DFT results

According to LC-ωPBE-D3(BJ)/SMD//B3LYP-D4 with no outer waters, the aqueous conversion of [Fe(C4H4O5)(H2O)4]⁺ (octahedral, sextet, ligand bound by 1 alcohol O and 1 carboxyl O, protonated at carboxyl O) to [Fe(C4H5O5)(OH)(H2O)3]⁺ (octahedral, sextet, ligand bound by 1 alcohol OH and 1 carboxyl O, protonated at carboxyl O and coordinated alcohol O) (balanced by liquid water; ligand, in any protonation state: L-malate) (remark: not checked against measurements) has a ΔG° at 25 °C of 14.3 kJ/mol.
At the LAK on r²SCAN geometries level, an O atom (bonded to 3 In and 1 Zn; 3.60 Å from the defect) at an O vacancy (charge 0; the missing O was bonded to 2 In and 1 Ga; nearest metals Ga at 1.8 Å, In at 2.1 Å, In at 2.6 Å, In at 3.1 Å and In at 3.2 Å) in amorphous 10:1:1 indium-gallium-zinc oxide (remark: such values missed their lab check; a learned potential made the glass; it may ionize in a larger cell) shows an oxygen-17 quadrupolar coupling C_Q of 1.82 MHz.
At the r²SCAN+rVV10//rev-vdW-DF2 level, Ru(CO)2_ads → Ru(CO)_ads + CO_ads on the Ru(0001) slab (areal density of preadsorbed CO = 7.9 nm⁻²) (1.02 nm² cell) (remark: the same calculation in rev-vdW-DF2 missed its lab check on clean surfaces' barriers; an adsorbed state may be short-lived; the barrier may be too high, as the path starts above the reactants' lowest state) shows a transition-state energy relative to the adsorbed reactant of 0.92 eV and a reverse Ea relative to isolated adsorbed products of 0.80 eV.
According to r²SCAN ΔSCF on r²SCAN+rVV10 geometries, a surface Hf atom (bonded to 6 O, and to Cl of the adsorbate; 1.9 Å below the adsorbate-free surface's top heavy atom; one of 2 alike) beside intact adsorbed TiCl4 on hydroxylated monoclinic HfO2(-111), with 2.3 terminal OH and 2.3 bridging OH per nm² (coverage 0.76 per nm²) (remark: its lab check passed, but had no case like this; its calibration, in a metal, may not carry over; a bond of the surface opens; less sure for a transition metal in a compound) has a Hf 4f7/2 BE (vs. E_vac of the adsorbate-free surface, one-point calibration to experiment) of 21.34 eV.
At the scalar-relativistic PBE0 level, a two-atom system of uncharged Al and La in free space (lowest electronic state found, relative to the separate atoms) (remark: not checked against measurements) shows a pair interaction energy at an interatomic distance of 0.25 Å of 7720.9 eV, a pair interaction energy at an interatomic distance of 0.3 Å of 5134.2 eV, a pair interaction energy at an interatomic distance of 0.35 Å of 3509.2 eV, a pair interaction energy at an interatomic distance of 0.4 Å of 2450.8 eV, a pair interaction energy at an interatomic distance of 0.45 Å of 1767.1 eV and a pair interaction energy at an interatomic distance of 0.5 Å of 1316.1 eV.
According to r²SCAN ΔSCF on r²SCAN+rVV10 geometries, a surface Ti atom (bonded to 8 Si, and to S of the adsorbate; level with the adsorbate-free surface's top heavy atom) beside intact adsorbed EtSH on TiSi2(001) (Strukturbericht C54, clean surface) (coverage 0.64 per nm²) (remark: its lab check passed, but had no case like this; the thin slab distorts; the surface is metastable, as it has a lower form) has a Ti 2p3/2 binding energy shift relative to the substrate peak of 0.51 eV, a Ti 2p3/2 initial-state shift vs. the substrate line of 0.84 eV and a final-state contribution to the Ti 2p3/2 core-level shift relative to the substrate peak of -0.33 eV.
According to HSE06, Ru substituting for Al in α-Al2O3 (R-3c, no. 167) (net spin 2 μB at charge +1 and 1 μB at charge 0) (remark: such values missed their lab check) has a relaxation energy in charge state +1, from the equilibrium geometry of charge state 0 of 1.00 eV, a Huang–Rhys factor S for relaxation in charge state +1 from the geometry of charge state 0 of 11, a 1D effective phonon energy ħΩ, charge +1, +1/0 CCD of 78 meV, a relaxation energy in charge state 0, from the equilibrium geometry of charge state +1 of 1.04 eV, a Huang–Rhys factor S for relaxation in charge state 0 from the geometry of charge state +1 of 12 and a 1D effective phonon energy ħΩ, charge 0, +1/0 CCD of 79 meV.
At the r²SCAN ΔSCF level, a pair made of an O vacancy and the H interstitial in wurtzite BeO (P6_3mc, no. 186) (charge -1, atom: Be with 1 H at 1.36 Å and 3 O at 1.70 to 1.81 Å, 1.4 Å from the defect) (remark: such values missed their lab check, which had only other elements) shows a Be 1s XPS chemical shift relative to the defect-free host of -1.41 eV, an initial-state contribution to the Be 1s core-level shift relative to the perfect crystal of -0.55 eV and a final-state contribution to the Be 1s core-level shift relative to the perfect crystal of -0.86 eV.
According to r²SCAN + SOC + Boltzmann transport with a constant relaxation time, BaIrP (P213) (r2SCAN structure) (remark: the same calculation in r2SCAN missed its lab check on Hall coefficients for a constant mean free path) has an ordinary Hall coefficient R0 in the weak-field limit at 295 K (negative for electron-like carriers) of 9.91 ×10⁻¹⁰ m³/C.
At the PBEsol level, the P21/c monoclinic phase of HfO2 with Y dopants on 3.12% of cation sites and Nb co-dopants on 3.12% (stress-free, one quasi-random Hf30YNbO64 cell) (remark: not checked against measurements) shows a tr(ε∞)/3 of 5.00.
According to ωB97M-V//ωB97X-D3(BJ), the gas-phase dissociation GeCl2(NMe3) → GeCl2 + NMe3 (remark: not checked against measurements) has a bond cleavage energy at 0 K of 1.15 eV.
At the PBEsol level, Cu substituting for Sc at the Σ5 (210)[001] symmetric tilt grain boundary in L12 Al3Sc (one solute atom per 1.12 nm²) (remark: not checked against measurements) shows a Rice-Wang change in work of separation per solute atom, solute at its most stable site on either fracture surface (negative if embrittling) of 0.07 eV.
According to r²SCAN+rVV10, the reaction MoCl5 → MoCl4* + Cl* at a full inhibitor layer of butanethiol (bound by BuSH → C4H9* + S* + ½ H2; 2.7 per nm²) on bare W(110) slab (1.48 nm² cell) (remark: not checked against measurements; the inhibitors move aside, over an unknown barrier) has a TS energy relative to separated reactants of -4.16 eV, an activation barrier from the adsorbed state of 0.38 eV, a ΔE‡ shift of the TS level by the inhibitor (inhibited − uninhibited, best site on each) of 2.60 eV and a reaction energy from the separated reactants to the adsorbed products of -4.58 eV.
At the ωB97M(2)//PBE0-D3(BJ) level, the gas-phase reaction Ta(NtBu)(NEtMe)3 + H2O → Ta(NtBu)(NEtMe)2(OH) + HNEtMe (remark: not checked against measurements) shows an enthalpy change of the reaction at 298 K of -44.7 kJ/mol.
At the r²SCAN+rVV10 level, an O vacancy with added 2 H near the interface of amorphous HfO2 on monolayer WSe2 (2.0 Å into the amorphous HfO2 from interface 1) (remark: one site in one model; not checked against measurements) shows a total binding energy with respect to 2 isolated H atoms (positive = stable), with the charge state held at +1 of 4.84 eV and a total binding energy with respect to 2 isolated H atoms (positive = stable), with the charge state held at 0 of 6.55 eV.
At the LAK level, HfCd (P4/nmm, no. 129) (r2SCAN structure) shows a mean Fermi velocity vF of 6.97 ×10⁵ m/s.
According to r²SCAN ΔSCF on r²SCAN+rVV10 geometries, an Al atom (bonded to 3 H and N) of gaseous trihydrido(trimethylamine)aluminium (AlH3(NMe3)) (isolated molecule) (remark: its lab check passed, but lacked some of these elements; its calibration, in a metal, may not carry over) has an Al 2p3/2 core ionization energy (vacuum-level reference, calibrated using one measured peak) of 78.48 eV.
According to transition-state theory on r²SCAN+rVV10, a single Rh adatom at a close-packed step of Mo(110) (remark: this method missed its lab check on barriers; the slab's magnetism may be an artefact) has a ledge-diffusion hop rate per path along the step bottom at 25 °C of 3900 s⁻¹, a ledge-diffusion hop rate per path along the step bottom at 100 °C of 220000 s⁻¹, a ledge-diffusion hop rate per path along the step bottom at 250 °C of 2.3e+07 s⁻¹ and a ledge-diffusion hop rate per path along the step bottom at 400 °C of 3e+08 s⁻¹.
According to rev-vdW-DF2, isolated fluorine adatom on an unsupported 2H-MoSe2 monolayer has a lowest-energy charge state for a mid-gap Fermi level of -1 e.
At the vdW-DF2 level, TaCl5 adsorbed on TiN(111) terminated by a complete O layer on the sites of the next N layer (coverage 1.08 per nm², intact) (remark: not checked against measurements; an idealized termination) shows an E_ads (negative for stable adsorption) of -0.48 eV.
According to HSE06 on r²SCAN geometries, an H atom (neighbours Zn at 1.75 Å (which has 3 O), Ga at 1.76 Å (3 O); nearest O at 2.45 and 2.50 Å) at an O vacancy holding one H (charge -1; as H on metal; the missing O was bonded to 2 Ga and 2 Zn; nearest metals Ga at 1.1 Å, Ga at 1.7 Å, Zn at 2.5 Å, Ga at 3.2 Å and Zn at 3.4 Å) in amorphous Ga-Zn mixed oxide with a molar Ga-to-Zn ratio of 2:1 (remark: such values missed their lab check, which had only other elements; a learned potential made the glass; metals trap two of the electrons, and in HSE06 such forms are almost never as stable as charge +1; includes a lasting rearrangement of the glass) has a nuclear quadrupole coupling constant C_Q of ²H of 0.052 MHz and an electric field gradient asymmetry parameter of 0.57.
According to transition-state theory on r²SCAN+rVV10, the reaction SiH3CH3(g) → SiH2CH3* + H* (dissociative adsorption) at the two atoms of one dimer (bare Si and bare Si) on clean silicon (001) 2×1 surface with one arsenic atom just beneath the site (2.36 nm² cell) (remark: this method missed its lab check on barriers) has a lg(r/s⁻¹) per free surface site, gas → TS, 1 Torr, 400 °C of 2.5, a lg(r/s⁻¹) per free surface site, gas → TS, 1 Torr, 600 °C of 2.3, a lg(r/s⁻¹) per free surface site, gas → TS, 1 Torr, 800 °C of 2.3 and a lg(r/s⁻¹) per free surface site, gas → TS, 1 Torr, 1000 °C of 2.3.
According to r²SCAN, the 12 O atoms (those within 4 Å of the defect) at an O vacancy holding one H (charge +1; as H on metal; the missing O was bonded to 1 In and 3 Zn; nearest metals In at 2.0 Å, Zn at 2.1 Å, Zn at 2.2 Å, Zn at 2.7 Å and Zn at 3.2 Å) in amorphous In-Ga-Zn oxide (In:Ga:Zn = 3:1:1) (remark: not checked against measurements; a learned potential made the glass; without the cell's charged background, about 0.2 eV higher per unit of positive charge) has an average initial-state O 1s BE shift vs. the same atoms in the defect-free cell of 0.14 eV.
According to RPBE//r²SCAN+rVV10, the removal of one surface atom as SiF2(g) on H-passivated Si(111) slab, one H per top Si atom, with 5.2 HF per square nanometre adsorbed on it (1.15 nm² cell) (remark: not checked against measurements; a rebuilt layer, which a real surface needn't reach; an upper bound) has an E_removal (easiest site found, any ligands from the surface) of 0.69 eV.